Computed values

Calculations on a V_{O}^{0} center in M'-type yttrium orthotantalate (O-rich chemical potentials) with r2SCAN meta-GGA yield a formation energy E_f of 6.34 eV.